Computed values

At the r²SCAN level, He_i at the 30° C-core Shockley partial in the basal plane of SiC (silicon carbide) (P6_3mc) (4H polytype, Burgers vector 1/3⟨1-100⟩, line along ⟨11-20⟩, glide plane (0001), core structure: glide set, with its core atoms paired along the line, one defect per 12.3 Å of line) (remark: this method missed its lab check in Si) shows a binding energy to the dislocation (positive if they attract, Fermi level 0.44 eV above the valence band) of 1.29 eV and a binding energy to the dislocation (positive if they attract, Fermi level 1.85 eV above the valence band) of 1.29 eV.